First-principles data

- Mg4ZnCdO6 in C2/m: r²SCAN harmonic average of the effective mass of holes over crystal directions 1.066 m0, maximum zone-centre vibrational frequency of the computational cell 627.3 cm⁻¹, mixing energy relative to Mg₂CdO₃ and Mg₂ZnO₃ in the P3̄m1 structure 19.98 meV atom⁻¹
- Ba₂CCl₂N₂ in C2/m, #12: LDA (remark: doubtful) harmonic average of the effective mass of holes over crystal directions 1.957 m0
- C₃Ca₃Se in Cmmm, #65: r²SCAN harmonic average of the effective mass of holes over crystal directions 0.889 m0
- In₂N₅Sc₂Y in I4/mmm, #139: HSE06 (remark: doubtful) harmonic average of the effective mass of holes over crystal directions 0.509 m0
- CaB2O4 in Cccm: GGA-PBEsol (remark: doubtful) harmonic average of the effective mass of holes over crystal directions 1.361 m0
- AsF₄K in C2, #5: GGA-PBEsol (remark: doubtful) harmonic average of the effective mass of holes over crystal directions 6.737 m0
- Ba2CuO2I in R-3m: GGA-PBEsol (remark: doubtful) harmonic average of the effective mass of holes over crystal directions 4.670 m0
- NaAgPbCdCl6 in R3: r²SCAN (remark: doubtful) harmonic average of the effective mass of holes over crystal directions 4.992 m0
- YInN2 in I-42d: r²SCAN (remark: doubtful) harmonic average of the effective mass of holes over crystal directions 2.250 m0
- Br₂CdClNa in P2₁/m, #11: GGA-PBEsol (remark: doubtful) harmonic average of the effective mass of holes over crystal directions 1.006 m0
- Cs2RbTlF4 in P2/m: vdW-DF2 (remark: doubtful) harmonic average of the effective mass of holes over crystal directions 1.705 m0
- BaCaOS in P6₃mc, #186: PBEsol+D3(BJ) (remark: doubtful) harmonic average of the effective mass of holes over crystal directions 2.683 m0